formula	symmetry	case	theory	result
VInO4	P-42_1m, tetragonal	on the lattice of GaVO4	PBEsol	mean nearest-neighbour distance 1.841 angstrom; average distance from the In site to its 4 nearest neighbors 1.991 angstrom
Ir2RuSi6	I4/mmm, tetragonal	on the lattice of RuCo2Si6	PBEsol	mean nearest-neighbour distance 2.344 angstrom; average distance from the Ir site to its 8 nearest neighbors 2.359 angstrom